Simulation summary

r2SCAN predicts that AuAgSe4 [P2/c, no. 13] has an electron effective mass of 0.32 m_0. r2SCAN+rVV10 predicts that CsAuThTe3 [Cmcm] has an electron effective mass of 1.20 m_0. r2SCAN gives RuIn3Na4O8 [R-3m, no. 166] an electron effective mass of 0.81 m_0. r2SCAN+rVV10 gives C12H8N2NaO8P [P-1, no. 2] an electron effective mass of 11.00 m_0.